According to r2SCAN+rVV10, the W(110)/ZrN(001) (rock salt structure) interface has a work of separation of 3.39 J m-2, a work of adhesion (lesser of the work of separation and twice the metal surface energy) of 3.39 J m-2, an equilibrium contact angle of 98 degrees and an interfacial separation of 2.36 angstrom. At the r2SCAN+rVV10 level, Cmcm YSi(001) on Pnma CaTiO3(010) (remark: this method failed a lab check: work of separation) shows a work of separation of 1.60 J m-2. According to r2SCAN+rVV10, P6/mmm NbAu2(10-10) on Pmc21 AlInN2(010) [wurtzite (10-10)] (remark: this method failed a lab check: work of separation) has a work of separation of 3.61 J m-2. At the r2SCAN+rVV10 level, P42/mnm FeGa3(001) on Fm-3m MgO(100) shows a work of separation of 0.78 J m-2, a shortest distance across the interface of 2.08 angstrom and an interfacial dipole energy of 1.40 eV. According to r2SCAN+rVV10, a monoclinic ZnAs2(010)/rhombohedral RbDyS2(10-14) stack has a work of separation of 0.33 J m-2, a shortest distance across the interface of 3.08 angstrom and an interfacial dipole energy of 0.15 eV. At the r2SCAN+rVV10 level, a C15 YNi2(110)/cubic Sc2O3(110) stack (remark: this method failed a lab check: work of separation) shows a work of separation of 2.15 J m-2. At the r2SCAN+rVV10 level, R32 Ga7Te10(01-12) on Pnma SrZrO3(001) shows a work of separation of 0.72 J m-2, a shortest distance across the interface of 1.86 angstrom and an interfacial dipole energy of 1.26 eV. According to r2SCAN+rVV10, an orthorhombic Co2Si(100)/monoclinic TaS3(10-1) stack has a work of separation of 2.10 J m-2, a shortest distance across the interface of 2.04 angstrom and a contact potential difference Φ(Co2Si) − Φ(TaS3) of -0.82 eV. At the r2SCAN+rVV10 level, a monoclinic Lu2WO6(100)/hexagonal AlN(11-20) stack shows a work of separation of 1.56 J m-2, a shortest distance across the interface of 1.88 angstrom and an interfacial dipole energy of -2.08 eV. At the r2SCAN+rVV10 level, a fluorite-type PtIn2(111)/InSe(0001) (P-6m2) stack (remark: this method failed a lab check: work of separation) shows a work of separation of 0.40 J m-2. According to r2SCAN+rVV10, P63mc CdS(10-10) on F-43m CdSe(100) has a work of separation of 0.47 J m-2, a shortest distance across the interface of 2.58 angstrom and an interfacial dipole energy of 0.28 eV. At the r2SCAN+rVV10 level, a D03 Fe3Si(111)/cubic BaSe(100) stack (remark: this method failed a lab check: work of separation) shows a work of separation of 1.02 J m-2. According to r2SCAN+rVV10, a hexagonal AlB2(10-11)/hexagonal MnAs(10-11) stack has a work of separation of 1.82 J m-2, a shortest distance across the interface of 2.05 angstrom and a contact potential difference Φ(AlB2) − Φ(MnAs) of 0.92 eV. At the r2SCAN+rVV10 level, a tetragonal BaWO4(001)/orthorhombic Rb2Se3(010) stack shows a work of separation of 0.35 J m-2, a shortest distance across the interface of 2.88 angstrom and an interfacial dipole energy of 0.50 eV. At the r2SCAN+rVV10 level, Pna21 CdP2(100) on C2/m As2Te3(001) shows a work of separation of 0.50 J m-2, a shortest distance across the interface of 2.42 angstrom and an interfacial dipole energy of -0.34 eV. At the r2SCAN+rVV10 level, the Ag(001)/MoO2(010) (tugarinovite structure) interface shows a work of separation of 0.81 J m-2, a work of adhesion (lesser of the work of separation and twice the metal surface energy) of 0.81 J m-2, an equilibrium contact angle of 112 degrees and an interfacial separation of 2.14 angstrom. According to r2SCAN+rVV10, a cubic MgAl2O4(110)/tetragonal SnO2(100) stack has a work of separation of 1.93 J m-2, a shortest distance across the interface of 1.83 angstrom and an interfacial dipole energy of -0.42 eV. According to r2SCAN+rVV10, a tetragonal CdZnTe2(100) [zincblende (110)]/hexagonal InGaO3(10-12) stack has a work of separation of 0.73 J m-2, a shortest distance across the interface of 1.91 angstrom and an interfacial dipole energy of -0.76 eV. According to r2SCAN+rVV10, an orthorhombic Ca2Ge(011)/rhombohedral LaAlO3(11-20) stack has a work of separation of 1.27 J m-2, a shortest distance across the interface of 2.20 angstrom and an interfacial dipole energy of -0.52 eV. At the r2SCAN+rVV10 level, a hexagonal Cr2AlC(0001)/C15 ZrW2(111) stack shows a work of separation of 6.13 J m-2, a shortest distance across the interface of 2.52 angstrom and a contact potential difference Φ(Cr2AlC) − Φ(ZrW2) of -0.19 eV. According to r2SCAN+rVV10, I4/mcm Fe2B(101) on Pnma Ca2GeO4(100) (remark: this method failed a lab check: work of separation) has a work of separation of 1.20 J m-2. At the r2SCAN+rVV10 level, a Heusler Co2MnSn(100)/tetragonal ThOSe(001) stack (remark: this method failed a lab check: work of separation) shows a work of separation of 2.33 J m-2. According to r2SCAN+rVV10, a cubic LaN(100)/rock-salt NaI(110) stack has a work of separation of 0.38 J m-2, a shortest distance across the interface of 2.73 angstrom and an interfacial dipole energy of -0.57 eV. At the r2SCAN+rVV10 level, a cubic Ge(111)/antifluorite Mg2Si(111) stack shows a work of separation of 1.22 J m-2, a shortest distance across the interface of 2.61 angstrom and an interfacial dipole energy of 1.85 eV.